ZnVO3 (space group P-1) / HSE06 / sizes of the largest moments within atomic spheres (V): 0.74 μB
Ca3Ni2In7 (space group Cmmm) / r2SCAN / mean Bader basin volume (Ca): 15.4 Å³ / mean Bader basin volume (Ni): 19.1 Å³ / mean Bader basin volume (In): 29.2 Å³